formula	symmetry	system	theory	remark	result
CMo3N3Ti	P3m1	-2.25% biaxial strain in the (11-20) plane, other dimensions held	SevenNet-0 (machine-learned potential)	-	strain energy per atom 25.56 meV/atom; mean biaxial stress (tension positive) -18.45 GPa
KNbO3 (potassium niobium oxide)	Pm-3m	+2.4% uniaxial strain along [111]	DFT-PBEsol	-	strain energy per atom 5.264 meV/atom; σ_uniaxial (tensile > 0) 5.747 GPa
CInScTa	P6_3mc	-1.6% biaxial strain in the (0001) plane	PET-OMAD-S (machine-learned potential)	-	strain energy per atom 6.695 meV/atom; mean biaxial stress (tension positive) -4.234 GPa
Co4MnNi3	P-4m2	+2% uniaxial strain along [001]	MACE-MPA-0 (machine-learned potential)	-	strain energy per atom 2.551 meV/atom; σ_uniaxial (tensile > 0) 3.771 GPa
Co4NbTi	F-43m	+1.5% biaxial strain in the (001) plane	DFT-r2SCAN	doubtful	strain energy per atom 3.993 meV/atom; mean biaxial stress (tension positive) 3.426 GPa
Bi5Sb3	R3m	-1.6% uniaxial strain along [11-20]	DFT-PBE	-	strain energy per atom 1.492 meV/atom; σ_uniaxial (tensile > 0) -0.865 GPa
In2Ga2SeTe3	Fmm2	-3% biaxial strain in the (100) plane	MACE-MPA-0 (machine-learned potential)	-	strain energy per atom 6.289 meV/atom; mean biaxial stress (tension positive) -1.195 GPa
HfS8Sn3	-	freestanding sheet, +2% biaxial strain in its plane	DFT (LDA)	-	strain energy per atom 8.354 meV/atom; avg. in-plane σ2D (tension > 0) 1.678 N/m
AlN (aluminium nitride)	-	-1% uniaxial strain along [11-20]	MEAM (force field)	-	strain energy per atom 0.641 meV/atom; σ_uniaxial (tensile > 0) -2.019 GPa
AlN3ScY	P3m1	+1% biaxial strain in the (0001) plane	MACE-MPA-0 (machine-learned potential)	-	strain energy per atom 3.004 meV/atom; mean biaxial stress (tension positive) 4.098 GPa
SSeZn2	P-4m2	+2.25% biaxial strain in the (001) plane, other dimensions held	PET-OMat-S (machine-learned potential)	-	strain energy per atom 9.029 meV/atom; mean biaxial stress (tension positive) 2.801 GPa
Al3InO6	R32	-1% biaxial strain in the (0001) plane	DFT-PBEsol	-	strain energy per atom 3.126 meV/atom; mean biaxial stress (tension positive) -5.110 GPa
AlSb (aluminium antimonide)	-	-2.4% uniaxial strain along [110], other dimensions held	DFT-r2SCAN	-	strain energy per atom 5.753 meV/atom; σ_uniaxial (tensile > 0) -2.656 GPa
Co2Rh	P-6m2	+1% uniaxial strain along [0001]	MACE-MPA-0 (machine-learned potential)	-	strain energy per atom 1.303 meV/atom; σ_uniaxial (tensile > 0) 3.370 GPa
PtSn4	Ccce	+1.5% biaxial strain in the (001) plane, other dimensions held	PET-OMat-S (machine-learned potential)	-	strain energy per atom 3.928 meV/atom; mean biaxial stress (tension positive) 1.661 GPa
V6SnSb	Pm-3	-1% biaxial strain in the (110) plane	PET-OMat-S (machine-learned potential)	-	strain energy per atom 2.031 meV/atom; mean biaxial stress (tension positive) -2.143 GPa